Ti2Rh3Au (space group P2/m) by GGA-PBEsol (remark: doubtful: the cell and its end members may not have kept one structure) → energy of mixing from TiRh2 and TiAu2 in the Cmmm structure -26.23 meV/atom